Simulation summary

r²SCAN+rVV10 run on Ca2HgSb [Amm2, #38] finished: plasma frequency = 2.76 eV, rms Fermi velocity = 6.06 ×10⁵ m/s, resistivity times mean free path = 41.9 ×10⁻¹⁶ Ω m², lowest plasma frequency = 1.12 eV, highest plasma frequency = 4.49 eV, resistivity times mean free path along best axis = 17.0 ×10⁻¹⁶ Ω m²
r²SCAN+rVV10 run on AgBr6KTi [P-31c, #163] finished: field gradient Vzz (K) = -0.062 ×10²¹ V/m², field gradient's asymmetry (K) = 0.00, quadrupole coupling size (K) = 0.091 MHz, highest NQR line (K) = 0.046 MHz, field gradient Vzz (Ag) = 0.99 ×10²¹ V/m², field gradient's asymmetry (Ag) = 0.00